Task: estimate the r²SCAN result for AlFe₄Ge(112̄0) surface (space group No. 156) (slab: large).
Answer: r²SCAN adsorption energy of C 2.06 eV, r²SCAN adsorption energy of O -0.99 eV and E_ads(C) − E_ads(O) (r2SCAN) 3.046 eV

Q: What does r²SCAN give for Pd2PtCu (space group Cmmm)?
A: The cell volume per atom is 14.2 Å³ per atom.